Si(110) whose top-layer Si atoms each carry one H, etch step (*Si)(*SiH)2SiBr + Br(g) → (*SiH)2SiBr2 + *Si• (Br• breaking the Si-Si back bond), 1.25 nm^2 surface supercell by r2SCAN+rVV10 (remark: the etchant has already bound at the start; the saddle may be that of another motion; without the halogen atom's spin-orbit coupling) → ZPE correction to the transition-state energy (vs. separated reactants) -0.01 eV
hydroxylated monoclinic HfO2(-111) surface with terminal and bridging OH densities of 2.3 and 2.3 nm⁻², respectively, reaction O-H* + MoCl5 → O-MoCl4* + HCl (first ligand exchange), periodic surface cell, 1.31 nm² by r2SCAN+rVV10 → ZPE correction to the transition state energy, referenced to the separated reactants -0.11 eV, change in the reaction energy on including ZPE, for separated reactants going to separated products -0.10 eV